Simulation summary

| Formula | Space group | Case | Method | Remark | Result |
|---|---|---|---|---|---|
| reaction RuH2(PF3)4(g) + SiCl4(g) + H2(g) → RuSi(s) + 4 PF3(g) + 4 HCl(g) | - | - | ωB97M(2) with measured sublimation enthalpies and rev-vdW-DF2's formation energy of the solid | the same calculation in ωB97M-V missed its lab check | enthalpy change of the reaction at 298 K 4.32 eV |
| the gas-phase dissociative ionization e⁻ + ZrO2 → ZrO + O⁺ + 2 e⁻ | - | - | B2GP-PLYP-D3(BJ)//ωB97X-D3(BJ) | not checked against measurements; a ground state's spin is unsure | thermochemical threshold at 0 K 20.17 eV |
| low quartz (O2Si) | - | oxygen vacancy defect next to a boron dopant on a silicon site (v(O)–B(Si)), charge +1, C1 symmetry, local vibrational mode: the 2nd highest of 4 | r2SCAN | - | KE(defect B)/KE(mode) 0.54; proportion of the vibrational mode's kinetic energy carried by an O neighbour 1.37 Å away from the B of the defect (greater share of 2 such neighbours) 0.18; mode kinetic energy fraction on O at 1.37 Å from the defect B atom (lower value of 2 such neighbors) 0.12; tilt of the defect B atom's oscillation direction away from the c-axis 52 deg |
| CH3CHCH2 adsorbate on the Si termination of hexagonal MoSi2(10-11) | - | - | rev-vdW-DF2 | this method missed its lab check on binding energies | harmonic free energy of adsorption at 10 Pa and 200 °C -0.04 eV; harmonic free energy of adsorption at 10 Pa and 300 °C 0.23 eV; harmonic free energy of adsorption at 10 Pa and 400 °C 0.51 eV |
| the aqueous cleavage of the Ge-H bond of GeH(GeH3)(OH)-H (a cluster model of germanium) by HF | - | 3 further explicit waters, etchant at 1 mol/L, direct path with no adduct | ωB97M-V/SMD//B3LYP-D4 | this method missed its lab check; ωB97M-V's barriers for Ge and SiGe are far above those from measured etch rates | gas-phase electronic contribution to ΔG‡ at 25 °C 92.3 kJ/mol; implicit-solvent correction to the activation free energy at 25 °C -9.7 kJ/mol; ZPE correction to the activation free energy at 25 °C -4.9 kJ/mol; finite-temperature enthalpy correction to the Gibbs free energy barrier (without ZPVE) at 25 °C 1.9 kJ/mol; −TΔ‡S (25 °C) 45.0 kJ/mol |
| amorphous In-Ga-Zn oxide (In:Ga:Zn = 1:3:2) | - | O atom (bonded to 4 Zn; 3.80 Å from the defect) at interstitial H (charge +1; as a hydroxyl; nearest metals Ga at 2.5 Å, Zn at 2.6 Å, Zn at 2.6 Å, Zn at 2.7 Å and Zn at 2.7 Å) | HSE06 on r2SCAN geometries | such values missed their lab check; a learned potential made the glass | ¹⁷O quadrupole coupling constant (C_Q) -2.08 MHz |
| amorphous Al2O3 with 7.2 F per nm² | - | Cl atom (bonded to Ta; Cl-Ta 2.26 Å; one of 2 alike) of intact adsorbed TaCl5, coverage 0.90 per nm² | PBEsol ΔSCF on r2SCAN+rVV10 geometries | not checked against measurements; one small patch, and a learned potential made the glass; the surface is metastable, as it has a lower form; a bond of the surface opens | shift in chlorine 2p3/2 binding energy from that of chlorine bonded to tantalum at a distance of 2.27 Å in TaCl5 vapour -0.66 eV |
| a 3-atom Ni cluster on bare InP(110) | - | lowest form found, including any reaction with the surface | r2SCAN+rVV10 | this method missed its lab check; an atom lies within the surface; it reacts with the surface, and a lower structure may well be missing | Eb/n relative to isolated adatoms (positive = attractive) 0.60 eV; ΔE per atom relative to bulk metal 0.56 eV; Eb = (E_slab + n E_atom − E_cluster/slab)/n 4.29 eV |
| cubic Nb | Im-3m | N bound to a monovacancy, nearest neighbors of N: 6 Nb | r2SCAN | - | energy quantum of the softest of the three localised nitrogen vibrations with the host held fixed 54 meV; N vibrational energy ħω (middle of three modes, frozen host lattice) 57 meV; vibrational quantum hν of N in a rigid host (stiffest of three modes) 78 meV |
| bare W(110) versus hydroxylated wurtzite ZnO(0001), with 5.6 bridging OH per nm² | - | initial uptake of tetrakis(dimethylamido)hafnium after the inhibitor (dimethylamino)trimethylsilane (100 Pa; a full layer wherever it stays), P_prec = 10 Pa | transition-state theory on rev-vdW-DF2//r2SCAN+rVV10 (no better than guessing on published processes) | this method missed its lab check on sticking probabilities; first steps on ideal surfaces, not a film's selectivity; this approach missed its lab check on selectivity; uptake on W(110) may be too high | log10 of the W(110)/ZnO uptake rate ratio at 350 °C -13.3 |
| Ti(NH3)Br3* → Ti(NH2)Br3* + H* on N/Ti-terminated TiN(100) | - | - | harmonic transition-state theory on optB88-vdW//rev-vdW-DF2 | the same calculation in rev-vdW-DF2 missed its lab check on barriers | log₁₀ of the forward rate constant kf (s⁻¹) at 200 °C 8.0; log₁₀ of the forward rate constant kf (s⁻¹) at 300 °C 8.7; log₁₀ of the forward rate constant kf (s⁻¹) at 400 °C 9.2; log10 of the reverse rate coefficient in s⁻¹ per surface site at 300 °C, for unit coverages of the reacting species 2.2 |
| single Co adatom on Ru(0001) with Si in a quarter of its top layer | - | - | RPBE | the same calculation in r2SCAN+rVV10 missed its lab check on metal adatoms; the added element's arrangement is assumed | Ead, free-atom reference (negative for exothermic adsorption) -3.511 eV |